DFT results

- short-circuited NiAl(001)/wz-Zn0.67Mg0.33O(0001)/NiAl(001) heterostructure with each electrode terminated by its Al plane, N = 8 cation planes, zigzag-chain ordering of the minority cation, NiAl (CsCl type) strained to the film, monodomain: RPBE on r2SCAN+rVV10 geometries (remark: the same calculation in HSE06 missed its lab check; an interface reacted; sensitive to the k-mesh; carriers spilled into the film in r2SCAN+rVV10, so barriers and fields reflect a pinned band edge, not the interface) conduction-band offset from the electrode Fermi level (P away from the interface) -0.57 eV, E_C − E_F at the interface that the polarisation points towards -0.22 eV, Φ_p (P pointing away from the interface) 2.40 eV, depth of the valence-band maximum below the electrode Fermi level (P toward the interface) 2.05 eV
- aminated monoclinic HfO2(001), with 3.8 bridging NH2 and 3.8 bridging OH per nm², surface Hf atom (bonded to 5 O and N, and to F of the adsorbate; 1.1 Å below the adsorbate-free surface's top heavy atom) beside reacted XeF2 (split into Xe (with no bond to the surface) and 2 × F (on Hf)), coverage 0.95 per nm²: PBEsol ΔSCF on r2SCAN+rVV10 geometries (remark: its lab check passed, but had no case like this; the surface is metastable, as it has a lower form; its calibration, in a metal, may not carry over; other products may be lower; less sure for a transition metal in a compound) Hf 4f7/2 core ionization energy (relative to the vacuum level of the surface with no adsorbate, calibrated using one experimental peak) 20.26 eV
- amorphous gallium zinc oxide with an atomic Ga:Zn ratio of 1:2, O atom (bonded to 3 Ga; 3.45 Å from the defect) at an O vacancy (charge 0; the missing O was bonded to 1 Ga and 2 Zn; nearest metals Zn at 1.3 Å, Ga at 1.6 Å, Zn at 2.2 Å, Zn at 3.4 Å and Ga at 3.4 Å): r2SCAN (remark: such values missed their lab check; a learned potential made the glass) ¹⁷O quadrupolar coupling constant C_Q 3.76 MHz, EFG tensor asymmetry 0.54
- In2O3:P (Ia-3, 6.25% of In sites, [P] = 1.9×10²¹ cm⁻³), ordered array of neutral impurities, 6 nearest-neighbor O, pure host's r2SCAN lattice, local symmetry 2, spin-orbit coupling neglected: TASK on r2SCAN geometries (remark: not checked against measurements) computed host E_g without dopants 2.666 eV